Simulation summary

When TiCrAgSe4 (Ima2) is calculated with r2SCAN, the total magnetic moment per atom is 0.00 μB/atom.
When Na4Ce3MnSe8 (R-3m) is calculated with r2SCAN+rVV10, the total magnetic moment per atom is 0.44 μB/atom.
When Cr3NiY4O12 (P-1) is calculated with r2SCAN+U, the total magnetic moment per atom is 0.20 μB/atom.
We ran r2SCAN on PdTiGe (P6_3mc) and found that its total magnetic moment per atom is 0.00 μB/atom.
When Ni9SbAs2 (P4/mmm) is calculated with r2SCAN, the total magnetic moment per atom is 0.28 μB/atom.
When ZnRuFeTa (F-43m) is calculated with r2SCAN, the total magnetic moment per atom is 0.00 μB/atom.
We ran r2SCAN on CrPdPt4 (Pmmm) and found that its total magnetic moment per atom is 0.00 μB/atom.
When IrGdK2O6 (Fm-3m) is calculated with r2SCAN, the total magnetic moment per atom is 0.50 μB/atom.
When Be2K3F8 (R-3m) is calculated with r2SCAN, the total magnetic moment per atom is 0.08 μB/atom.
We ran r2SCAN on Al2PdCo (P4/mmm) and found that its total magnetic moment per atom is 0.28 μB/atom.
When Fe2Si (Pnma) is calculated with r2SCAN, the total magnetic moment per atom is 1.50 μB/atom.
We ran r2SCAN on Ga2IrY8 (C2/m) and found that its total magnetic moment per atom is 0.00 μB/atom.